Simulation summary

Compound  Space group  System  Method  Remark  Result
tetragonal SrCoRuGe2(100) surface  #119  6.2 Å thin film  r2SCAN meta-GGA  -  density of states within about 0.2 eV of the Fermi level 0.675 states/eV per atom
TaRh2Al  -  (110) film, about 10 Å thick  optB88-vdW  -  density of states within about 0.2 eV of the Fermi level 0.672 states/eV per atom
hexagonal MgAl2B6(10-10) surface  #191  9.1 Å thin film  HSE06 hybrid DFT  -  density of states within about 0.2 eV of the Fermi level 0.159 states/eV per atom
trigonal Co2NiAl3  #156  -  PBEsol+SOC  -  density of states within about 0.2 eV of the Fermi level 0.725 states/eV per atom; largest spin moment on one atom 1.248 μB; largest orbital moment on one atom, in size 0.067 μB
tetragonal YZrAs(100) surface  #129  10.2 Å thin film  HSE06 hybrid DFT  -  density of states within about 0.2 eV of the Fermi level 0.764 states/eV per atom
hexagonal TiCrAlC  #187  -  DFT-LDA  -  density of states within about 0.2 eV of the Fermi level 0.698 states/eV per atom
tetragonal Ti5Se4(110) surface  #87  20.3 Å thin film  GGA-PBEsol  -  density of states within about 0.2 eV of the Fermi level 0.672 states/eV per atom
monoclinic HfNb5C4(100) surface  #12  13.2 Å thin film  r2SCAN meta-GGA  -  density of states within about 0.2 eV of the Fermi level 0.528 states/eV per atom
tetragonal TaTi4C5  #87  -  r2SCAN+SOC  -  density of states within about 0.2 eV of the Fermi level 0.200 states/eV per atom
Cu2GeS2Se  Imm2  (010) surface, 16.8 Å film  DFT-LDA  -  density of states within about 0.2 eV of the Fermi level 0.044 states/eV per atom
hexagonal BaAuO2(11-20) surface  #194  8.4 Å thin film  WC  doubtful: a missing or small moment may come from starting with too little spin, or none  density of states within about 0.2 eV of the Fermi level 1.574 states/eV per atom
cubic La2NiGa6(111) surface  #225  20.4 Å thin film  GGA-PBEsol  -  density of states within about 0.2 eV of the Fermi level 0.427 states/eV per atom
hexagonal Sc3IrRh2Sn3(10-10) surface  #189  12.8 Å thin film  r2SCAN meta-GGA  -  density of states within about 0.2 eV of the Fermi level 0.657 states/eV per atom
orthorhombic HfZr2N  #71  -  HSE06 hybrid DFT  -  density of states within about 0.2 eV of the Fermi level 0.373 states/eV per atom; mean Fermi velocity 4.878 10⁵ m/s
Co2Pt6Ni  Fmmm  (010) surface, 11.2 Å film  GGA-PBEsol  -  density of states within about 0.2 eV of the Fermi level 1.053 states/eV per atom; spin polarisation near the Fermi level -42.18 %; largest spin moment on one atom 2.035 μB
monoclinic HfZr2Se3Te3  #8  two-dimensional crystal, layer count 1  rVV10  -  density of states within about 0.2 eV of the Fermi level 0.225 states/eV per atom
RuPdGa2  -  (110) film, about 9 Å thick  HISS  -  density of states within about 0.2 eV of the Fermi level 0.250 states/eV per atom
monoclinic HfTiNi2(010) surface  #11  7.9 Å thin film  HSE06 hybrid DFT  -  density of states within about 0.2 eV of the Fermi level 0.557 states/eV per atom
monoclinic Ir3Zn7  #12  -  DFT-LDA  -  density of states within about 0.2 eV of the Fermi level 0.283 states/eV per atom
orthorhombic Au3In4Sb2(010) surface  #71  7.0 Å thin film  r2SCAN+SOC  doubtful: the cell's symmetry or starting geometry may have kept it from a lower structure  density of states within about 0.2 eV of the Fermi level 0.392 states/eV per atom
tetragonal Co2ZnAl3(110) surface  #123  8.1 Å thin film  N12  -  density of states within about 0.2 eV of the Fermi level 0.578 states/eV per atom; spin polarisation near the Fermi level -20.92 %; largest spin moment on one atom 0.551 μB
SrIr2In2  P4/nmm  (100) surface, 6.7 Å film  r2SCAN+rVV10  -  density of states within about 0.2 eV of the Fermi level 0.551 states/eV per atom
rhombohedral Sr2AuAl(11-20) surface  #160  4.5 Å thin film  GGA-PBEsol  doubtful  density of states within about 0.2 eV of the Fermi level 0.921 states/eV per atom
cubic CuInSn(110) surface  #216  13.4 Å thin film  GAM  -  density of states within about 0.2 eV of the Fermi level 0.331 states/eV per atom